Calculations on Na5RhO4 (C2/m) with r²SCAN yield an electron density of states mass of 15 m_e, an effective density of conduction states at 300 K of 1.5e+21 per cm³, a distance to the next conduction band of its spin of 0.11 eV, a hole mass of 14 m_e, a hole density of states mass of 11 m_e and an effective density of valence states at 300 K of 8.9e+20 per cm³. Calculations on Ca2ZrTiO6 (P21/c) with r²SCAN shifted to the HSE06 gap yield a refractive index at long wavelengths of 2.09, an electronic permittivity of 4.39, a refractive index at 589 nm of 2.15, a birefringence at long wavelengths of 0.010, a birefringence at 589 nm of 0.012 and a Abbe number of 27. Calculations on GePZr₄ (P4/mcc, #124) with r²SCAN yield a colour CIELAB (L*) of 77, a colour CIELAB (a*) of 2, a colour CIELAB (b*) of 3 and a colour CIELAB (C*) of 4. Calculations on Ba₅Hf₂N₆ (P1̄, #2) with r²SCAN yield a nearest neighbours (Hf–N) of 2.01 Å and a nearest neighbours (Ba–N) of 2.59 Å.